DFT results

Formula & Space group & System & Functional & Remark & Result \\
\hline
ZnInGaO4 & R3m & Al on Ga's site, ordered model, neutral, 1e20 defects/cm³ & HSE06 (partly with r²SCAN force constants) + T-matrix and Boltzmann transport & the same calculation in r2SCAN missed its lab check; the real, disordered material conducts heat much less well & κ$_{ph}$(300 K) along c 17.6 W m⁻¹ K⁻¹ \\
α-gallium oxide & R$\bar{3}$c & P$_\text{O}$ center, charge +5, P relaxed off the site, like an interstitial beside a vacancy, no free-carrier scattering, 1e20 defects/cm³, averaged over directions & r²SCAN + T-matrix and Boltzmann transport & this method missed its lab check on dopants that give free carriers; the defect's scattering is probably a little low & lattice contribution to thermal conductivity at 300 K including boundary scattering with L$_{b}$ = 20 nm 4.34 W m⁻¹ K⁻¹; lattice contribution to thermal conductivity at 300 K including boundary scattering with L$_{b}$ = 100 nm 5.84 W m⁻¹ K⁻¹; lattice contribution to thermal conductivity at 300 K including boundary scattering with L$_{b}$ = 1000 nm 8.15 W m⁻¹ K⁻¹ \\
3C-silicon carbide & - & Sn$_\text{C}$ center, charge +2, 2 unpaired electrons, no free-carrier scattering, 1e20 defects/cm³ & r²SCAN + T-matrix and Boltzmann transport & this method missed its lab check on dopants that give free carriers; leaves out scattering by the defect's spin or reorientation; may not be converged in the phonon mesh; rough, as its electronic state depends on the k-points & κ$_{L}$ (300 K, defect mass perturbation only) 195 W m⁻¹ K⁻¹ \\
wurtzite indium nitride & P6$_{3}$mc & Zr$_\text{In}$ center, charge +1, no free-carrier scattering, 1e20 defects/cm³ & HSE06 (partly with r²SCAN force constants) + T-matrix and Boltzmann transport & the same calculation in r2SCAN missed its lab check on dopants that give free carriers; the defect's scattering is probably a little low & in-plane (⊥ c) lattice thermal conductivity at 300 K 90.3 W m⁻¹ K⁻¹; κ$_{ph}$(300 K) along c 94.9 W m⁻¹ K⁻¹ \\
rutile germanium dioxide & - & C$_\text{O}$ center, charge -1, 1 unpaired electron, no free-carrier scattering, 1e20 defects/cm³, averaged over directions & PBEsol (partly with r²SCAN force constants) + T-matrix and Boltzmann transport & the same calculation in r2SCAN missed its lab check on dopants that give free carriers; leaves out scattering by the defect's spin or reorientation & κ$_{L}$ (300 K, defect mass perturbation only) 44.8 W m⁻¹ K⁻¹ \\
rutile SnO2 & P42/mnm & C on O's site, charge -1, 1 unpaired electron, no free-carrier scattering, averaged over directions & HSE06 (partly with r²SCAN force constants) + T-matrix and Boltzmann transport & the same calculation in r2SCAN missed its lab check on dopants that give free carriers; the defect's scattering is probably a little low; leaves out scattering by the defect's spin or reorientation & phononic thermal conductivity at 300 K with 1 × 10¹⁷ defects per cubic centimeter 47.7 W m⁻¹ K⁻¹; lattice thermal conductivity at 300 K for a defect concentration of 1 × 10¹⁸ cm⁻³ 47.7 W m⁻¹ K⁻¹; lattice thermal conductivity (LTC) with 1 × 10^19 defects/cm^3 at T = 300 K 47.2 W m⁻¹ K⁻¹; lattice thermal conductivity at 300 K for a defect concentration of 1 × 10²⁰ cm⁻³ 43.3 W m⁻¹ K⁻¹; 300 K lattice thermal conductivity at a defect density of 1E21 cm-3 28.4 W m⁻¹ K⁻¹ \\
sapphire (alumina) & - & vanadium dopant on an Al site, charge +2, no free-carrier scattering, 1e20 defects/cm³, averaged over directions & r²SCAN + T-matrix and Boltzmann transport & this method missed its lab check on dopants that give free carriers; the defect's scattering is probably a little low & LTC at 300 K with the defect modelled solely by changes in interatomic force constants 34.5 W m⁻¹ K⁻¹ \\
beta-silicon nitride & - & Se$_\text{N}$ center, 2c (on the threefold axis) N site, charge -1, no free-carrier scattering, averaged over directions & PBEsol (partly with r²SCAN force constants) + T-matrix and Boltzmann transport & the same calculation in r2SCAN missed its lab check on dopants that give free carriers; the defect's scattering is probably a little low; may not be converged in the phonon mesh; rough, as it's largely extrapolated to long waves; this method makes the pure crystal's conductivity far too high & 300 K lattice thermal conductivity at a defect density of 1E21 cm-3 22.0 W m⁻¹ K⁻¹ \\
wurtzite gallium nitride & P6$_{3}$mc & Pt$_\text{Ga}$ center, charge -1, 2 unpaired electrons, no free-carrier scattering, 1e20 defects/cm³, averaged over directions & HSE06 (partly with r²SCAN force constants) + T-matrix and Boltzmann transport & the same calculation in r2SCAN missed its lab check on dopants that give free carriers; the defect's scattering is probably a little low; leaves out scattering by the defect's spin or reorientation & LTC at 300 K with the defect modelled solely by changes in interatomic force constants 76.1 W m⁻¹ K⁻¹ \\
cubic gallium antimonide & - & N$_\text{Sb}$ center, neutral, 1e20 defects/cm³ & r²SCAN + T-matrix and Boltzmann transport & this method missed its lab check & κ$_{L}$ (300 K, defect mass perturbation only) 26.7 W m⁻¹ K⁻¹; LTC at 300 K with the defect modelled solely by changes in interatomic force constants 25.0 W m⁻¹ K⁻¹ \\
bixbyite indium oxide & - & Se$_\text{O}$ center, charge +4, Se relaxed off the site, like an interstitial beside a vacancy, no free-carrier scattering & HSE06 (partly with r²SCAN force constants) + T-matrix and Boltzmann transport & the same calculation in r2SCAN missed its lab check on dopants that give free carriers; the defect's scattering is probably a little low & phononic thermal conductivity at 300 K with 1 × 10¹⁷ defects per cubic centimeter 12.7 W m⁻¹ K⁻¹; lattice thermal conductivity at 300 K for a defect concentration of 1 × 10¹⁸ cm⁻³ 12.5 W m⁻¹ K⁻¹; lattice thermal conductivity (LTC) with 1 × 10^19 defects/cm^3 at T = 300 K 10.7 W m⁻¹ K⁻¹; lattice thermal conductivity at 300 K for a defect concentration of 1 × 10²⁰ cm⁻³ 6.39 W m⁻¹ K⁻¹ \\
germanium-I & - & Co$_\text{i}$ center, charge +1, 2 unpaired electrons, no free-carrier scattering, 1e20 defects/cm³ & HSE06 (partly with r²SCAN force constants) + T-matrix and Boltzmann transport & the same calculation in r2SCAN missed its lab check on dopants that give free carriers; leaves out scattering by the defect's spin or reorientation & lattice thermal conductivity κ$_{L}$ at 300 K with the defect modeled as a massless force-constant perturbation 58.7 W m⁻¹ K⁻¹ \\
zinc-blende gallium arsenide & F$\bar{4}$3m & Zr$_\text{Ga}$ center, neutral, 1 unpaired electron, 1e20 defects/cm³ & HSE06 (partly with r²SCAN force constants) + T-matrix and Boltzmann transport & the same calculation in r2SCAN missed its lab check; leaves out scattering by the defect's spin or reorientation; from a small supercell, whose images affect the defect strongly & lattice contribution to thermal conductivity at 300 K including boundary scattering with L$_{b}$ = 20 nm 5.73 W m⁻¹ K⁻¹; lattice contribution to thermal conductivity at 300 K including boundary scattering with L$_{b}$ = 100 nm 10.5 W m⁻¹ K⁻¹; lattice contribution to thermal conductivity at 300 K including boundary scattering with L$_{b}$ = 1000 nm 15.4 W m⁻¹ K⁻¹ \\
wurtzite aluminum nitride & - & Ce$_\text{Al}$ center, neutral, 1 unpaired electron, 1e20 defects/cm³, averaged over directions & PBEsol (partly with r²SCAN force constants) + T-matrix and Boltzmann transport & the same calculation in r2SCAN missed its lab check; leaves out scattering by the defect's spin or reorientation; sensitive to a small gap between the defect's levels & κ$_{L}$ (300 K, defect mass perturbation only) 122 W m⁻¹ K⁻¹; LTC at 300 K with the defect modelled solely by changes in interatomic force constants 149 W m⁻¹ K⁻¹ \\
wurtzite zinc oxide & P6$_{3}$mc & Ag$_\text{Zn}$ center, charge -1, no free-carrier scattering, 1e20 defects/cm³ & r²SCAN + T-matrix and Boltzmann transport & this method missed its lab check on dopants that give free carriers; the defect's scattering is probably a little low; rough, as an atom is too loosely held to be harmonic & in-plane (⊥ c) lattice thermal conductivity at 300 K 25.4 W m⁻¹ K⁻¹; κ$_{ph}$(300 K) along c 29.6 W m⁻¹ K⁻¹ \\
m-hafnium oxide & - & Ni$_\text{Hf}$ center, charge -2, 2 unpaired electrons, no free-carrier scattering, averaged over directions & HSE06 (partly with r²SCAN force constants) + T-matrix and Boltzmann transport & the same calculation in r2SCAN missed its lab check on dopants that give free carriers; the defect's scattering is probably a little low; leaves out scattering by the defect's spin or reorientation; the host's anharmonic force constants fit less well than usual & phononic thermal conductivity at 300 K with 1 × 10¹⁷ defects per cubic centimeter 13.1 W m⁻¹ K⁻¹; lattice thermal conductivity at 300 K for a defect concentration of 1 × 10¹⁸ cm⁻³ 13.0 W m⁻¹ K⁻¹; lattice thermal conductivity (LTC) with 1 × 10^19 defects/cm^3 at T = 300 K 12.8 W m⁻¹ K⁻¹; lattice thermal conductivity at 300 K for a defect concentration of 1 × 10²⁰ cm⁻³ 11.2 W m⁻¹ K⁻¹; 300 K lattice thermal conductivity at a defect density of 1E21 cm-3 6.43 W m⁻¹ K⁻¹ \\
cubic boron nitride & - & Ti$_\text{i}$ center, neutral, 1e20 defects/cm³ & PBEsol (partly with r²SCAN force constants) + T-matrix and Boltzmann transport & the same calculation in r2SCAN missed its lab check; from a small supercell, whose images affect the defect strongly & lattice thermal conductivity κ$_{L}$ at 300 K with the defect modeled as a massless force-constant perturbation 359 W m⁻¹ K⁻¹ \\
cubic diamond (carbon) & - & Ar$_\text{i}$ center, neutral, 1e20 defects/cm³ & PBEsol (partly with r²SCAN force constants) + T-matrix and Boltzmann transport & the same calculation in r2SCAN missed its lab check; from a small supercell, whose images affect the defect strongly & lattice contribution to thermal conductivity at 300 K including boundary scattering with L$_{b}$ = 20 nm 60.7 W m⁻¹ K⁻¹; lattice contribution to thermal conductivity at 300 K including boundary scattering with L$_{b}$ = 100 nm 152 W m⁻¹ K⁻¹; lattice contribution to thermal conductivity at 300 K including boundary scattering with L$_{b}$ = 1000 nm 285 W m⁻¹ K⁻¹ \\
zinc-blende indium arsenide & F$\bar{4}$3m & Sn$_\text{As}$ center, charge +1, 2 unpaired electrons, no free-carrier scattering, 1e20 defects/cm³ & HSE06 (partly with r²SCAN force constants) + T-matrix and Boltzmann transport & the same calculation in r2SCAN missed its lab check on dopants that give free carriers; the defect's scattering is probably a little low; leaves out scattering by the defect's spin or reorientation; rough, as its electronic state depends on the k-points & lattice contribution to thermal conductivity at 300 K including boundary scattering with L$_{b}$ = 20 nm 2.45 W m⁻¹ K⁻¹; lattice contribution to thermal conductivity at 300 K including boundary scattering with L$_{b}$ = 100 nm 4.46 W m⁻¹ K⁻¹; lattice contribution to thermal conductivity at 300 K including boundary scattering with L$_{b}$ = 1000 nm 7.91 W m⁻¹ K⁻¹ \\
zinc telluride & F$\bar{4}$3m & P$_\text{Zn}$ center, charge +1, no free-carrier scattering, 1e20 defects/cm³ & r²SCAN + T-matrix and Boltzmann transport & this method missed its lab check on dopants that give free carriers; the defect's scattering is probably a little low & lattice contribution to thermal conductivity at 300 K including boundary scattering with L$_{b}$ = 20 nm 2.26 W m⁻¹ K⁻¹; lattice contribution to thermal conductivity at 300 K including boundary scattering with L$_{b}$ = 100 nm 3.91 W m⁻¹ K⁻¹; lattice contribution to thermal conductivity at 300 K including boundary scattering with L$_{b}$ = 1000 nm 5.84 W m⁻¹ K⁻¹ \\